First-principles data

When a free-standing (100) film of 6 cation layers cut from polar orthorhombic (Pca21) Hf0.5Zr0.5O2 (polar axis c, Hf and Zr in alternate planes, with 2 × (O added as a peroxide) on each face per 26 Å² cell) is calculated with r²SCAN+rVV10 (remark: not checked against measurements), the mean bond length in cation layer 1 (counted from the polarization's positive face) is 2.102 Å, the mean bond length in cation layer 2 (counted from the polarization's positive face) is 2.125 Å, the mean bond length in cation layer 3 (counted from the polarization's positive face) is 2.131 Å, the mean bond length in cation layer 4 (counted from the polarization's positive face) is 2.132 Å, the mean bond length in cation layer 5 (counted from the polarization's positive face) is 2.128 Å and the mean bond length in cation layer 6 (counted from the polarization's positive face) is 2.101 Å.

We ran r²SCAN+rVV10 on a free-standing (100) film of 8 cation layers cut from polar orthorhombic (Pca21) ZrO2 (polar axis c, bare) (remark: not checked against measurements) and found that its mean bond length in cation layer 1 (counted from the surface, mean of both faces) is 2.057 Å, its mean bond length in cation layer 2 (counted from the surface, mean of both faces) is 2.122 Å, its mean bond length in cation layer 3 (counted from the surface, mean of both faces) is 2.138 Å and its mean bond length in cation layer 4 (counted from the surface, mean of both faces) is 2.143 Å.

We ran r²SCAN+rVV10 on a free-standing (010) film of 6 cation layers cut from polar orthorhombic (Pca21) HfO2 (polar axis c, at -1.5% biaxial strain, bare) (remark: not checked against measurements) and found that its mean bond length in cation layer 1 (counted from the surface, mean of both faces) is 2.062 Å, its mean bond length in cation layer 2 (counted from the surface, mean of both faces) is 2.093 Å and its mean bond length in cation layer 3 (counted from the surface, mean of both faces) is 2.121 Å.